DFT results

r2SCAN+rVV10 run on a-SiO2 (4.1 OH/nm²), etch step (*O)Si(OH)3 + H2O(g) + H2O(g) → *OH + H2O(g) + Si(OH)4(g) (H2O breaking the last Si-O back bond, with a second H2O as the proton's relay; once the site has reacted with 2 H2O), at the Si atom initially coordinated to four O atoms at 1.61, 1.61, 1.63 and 1.65 Å, breaking the 1.63 Å bond, 1.45 nm² supercell (remark: one patch of a glass that a learned potential made; one site of one small amorphous model; the surface is metastable, as it has a lower form) finished: length of the newly formed O–H bond in the product = 0.98 Å